cubic Y2O3 (Ia-3), bismuth on the yttrium site, charge -1, spin 1/2, on the Y site with 6 O at a mean 2.28 Å, about C3 symmetry, nucleus: Y with 6 O at 2.24 to 2.34 Å, 3.74 Å from the atom with the most spin, mean of 3 alike by HSE06 (remark: this charge is never the stable one; the isotropic part lacks core polarization) => yttrium-89 principal hyperfine coupling closest to zero -0.07 MHz, intermediate-magnitude principal value of the ⁸⁹Y hyperfine tensor -0.24 MHz, largest-magnitude principal value of the ⁸⁹Y hyperfine tensor -1.96 MHz
ZrSiO4 (I41/amd), Y on Zr's site next to interstitial H, charge -1, spin 1/2, about C1 symmetry, nucleus: Y with 8 O at 2.22 to 2.50 Å, part of the defect, 3.74 Å from the atom with the most spin by HSE06 (remark: hardly checked against measurements for such a metal; this charge is never the stable one; the isotropic part lacks core polarization) => yttrium-89 principal hyperfine coupling closest to zero -0.03 MHz, intermediate-magnitude principal value of the ⁸⁹Y hyperfine tensor 0.18 MHz, largest-magnitude principal value of the ⁸⁹Y hyperfine tensor 0.19 MHz
HfSiO4 (I4_1/amd), yttrium on the hafnium site, charge 0, spin 1/2, about C1 symmetry, nucleus: Y with 8 O at 2.21 to 2.39 Å, part of the defect, 4.8 Å from the atom with the most spin by HSE06 (remark: the defect's images may have set the spin's place; the isotropic part lacks core polarization) => yttrium-89 principal hyperfine coupling closest to zero -1.15 MHz, intermediate-magnitude principal value of the ⁸⁹Y hyperfine tensor -1.16 MHz, largest-magnitude principal value of the ⁸⁹Y hyperfine tensor -3.38 MHz